Calculated properties

Task: estimate the r2SCAN meta-GGA result for the (011) surface plane of B-type aluminum metaphosphate [P21/c] (AlO3-terminated, with P beneath).
Answer: occupied surface-state energy referenced to the valence band top 1.98 eV, offset of the empty surface band minimum below the bulk CBM 2.17 eV and isotropic part of the surface stress tensor (positive for tension) 1.0 N/m

Q: What does r2SCAN meta-GGA give for the (11-20) surface plane of ATO-type aluminum phosphate (O-terminated, with AlPO beneath)?
A: The occupied surface-state energy referenced to the valence band top is 0.18 eV and the isotropic part of the surface stress tensor (positive for tension) is -0.1 N/m.

Q: What does r2SCAN+rVV10 give for the (101) surface plane of CdBaSbF [P4/nmm] (Ba-terminated, with CdF beneath)?
A: The occupied surface-state energy referenced to the valence band top is 0.14 eV and the isotropic part of the surface stress tensor (positive for tension) is 0.1 N/m.

Task: estimate the r2SCAN meta-GGA result for the (10-10) surface plane of SnCuEr3S7 [P63] (terminated by half a plane of Cu, with S beneath) (remark: 4f levels left out).
Answer: occupied surface-state energy referenced to the valence band top 0.21 eV and isotropic part of the surface stress tensor (positive for tension) -0.2 N/m

Q: What does r2SCAN+rVV10 give for the (012) surface plane of C7H6NNaO3S2 [P212121] (H-terminated, with H, H and NaHOS beneath)?
A: The occupied surface-state energy referenced to the valence band top is 0.26 eV, the offset of the empty surface band minimum below the bulk CBM is 0.17 eV and the isotropic part of the surface stress tensor (positive for tension) is 0.0 N/m.

Task: estimate the r2SCAN meta-GGA result for the (10-1) surface plane of Ti4La2O11 [C2/c] (O-terminated, with O and La beneath).
Answer: occupied surface-state energy referenced to the valence band top 0.15 eV and isotropic part of the surface stress tensor (positive for tension) 0.2 N/m

Task: estimate the r2SCAN meta-GGA result for the (100) surface of γ-Ca2SiO4 [Pnma] (ending in Ca over 2 O).
Answer: occupied surface-state energy referenced to the valence band top 0.25 eV, offset of the empty surface band minimum below the bulk CBM 0.91 eV and isotropic part of the surface stress tensor (positive for tension) -1.2 N/m

Task: estimate the r2SCAN meta-GGA result for the (11-20) surface plane of AlInZn3O6 [R3m] (AlInZn3O6-terminated, with AlInZn3O6 beneath).
Answer: occupied surface-state energy referenced to the valence band top 0.26 eV, offset of the empty surface band minimum below the bulk CBM 0.13 eV and isotropic part of the surface stress tensor (positive for tension) 0.6 N/m

Q: What does r2SCAN+U give for the (010) surface of MgCo2(PO4)2 [P21/c] (ending in half a plane of Mg over O)?
A: The occupied surface-state energy referenced to the valence band top is 0.25 eV, the offset of the empty surface band minimum below the bulk CBM is 0.32 eV and the isotropic part of the surface stress tensor (positive for tension) is 0.3 N/m.

Q: What does r2SCAN meta-GGA give for the (001) surface of CaFeOSe [Pnma] (ending in Ca over Se)?
A: The occupied surface-state energy referenced to the valence band top is 0.30 eV and the isotropic part of the surface stress tensor (positive for tension) is 0.2 N/m.

Task: estimate the r2SCAN meta-GGA result for the (310) surface plane of Pd2MnZn2O8 [C2/m] (O-terminated, with O beneath).
Answer: occupied surface-state energy referenced to the valence band top 0.67 eV, offset of the empty surface band minimum below the bulk CBM 0.16 eV and isotropic part of the surface stress tensor (positive for tension) 0.2 N/m

Q: What does r2SCAN meta-GGA give for the (110) surface of CaGeSiO5 [C2/c] (ending in O over Ca)?
A: The occupied surface-state energy referenced to the valence band top is 1.02 eV, the offset of the empty surface band minimum below the bulk CBM is 0.19 eV and the isotropic part of the surface stress tensor (positive for tension) is 2.7 N/m.

Task: estimate the r2SCAN meta-GGA result for the (10-2) surface plane of MgSrP3O2N5 [P21/c] (PN-terminated, with O beneath).
Answer: occupied surface-state energy referenced to the valence band top 0.56 eV, offset of the empty surface band minimum below the bulk CBM 1.26 eV and isotropic part of the surface stress tensor (positive for tension) 1.5 N/m

Q: What does r2SCAN meta-GGA give for the (110) surface plane of ZnHo2S4 [Pnma] (terminated by 2 S, with ZnS2 beneath) (remark: 4f levels left out)?
A: The occupied surface-state energy referenced to the valence band top is 0.38 eV and the isotropic part of the surface stress tensor (positive for tension) is 0.5 N/m.

Q: What does r2SCAN meta-GGA give for the (110) surface of ZnInON [Pmc21] (ending in ZnInON over ZnInON)?
A: The occupied surface-state energy referenced to the valence band top is 0.22 eV and the isotropic part of the surface stress tensor (positive for tension) is -1.0 N/m.

Q: What does r2SCAN meta-GGA give for the (010) surface plane of HfAl2O5 [Cmcm] (terminated by 2 O, with 2 Al beneath)?
A: The occupied surface-state energy referenced to the valence band top is 0.56 eV, the offset of the empty surface band minimum below the bulk CBM is 0.52 eV and the isotropic part of the surface stress tensor (positive for tension) is 2.0 N/m.